DFT results

With r2SCAN on r2SCAN+rVV10 geometries, we obtain for a surface Y atom (bonded to 5 O, and to F and O of the adsorbate; 1.6 Å below the adsorbate-free surface's top heavy atom) beside the adsorbed product of the step OH* + CF3COOH → O2CCF3* + H2O on hydroxylated bixbyite Y2O3(111) surface with 3.1 bridging OH groups per nm² (adsorbate coverage of 0.52 per nm²) (remark: the product may have lower forms) a net Bader charge of the yttrium atom in the ground state of 2.20 e and a q_Bader(Y) with the core hole (hole charge included) of 2.51 e.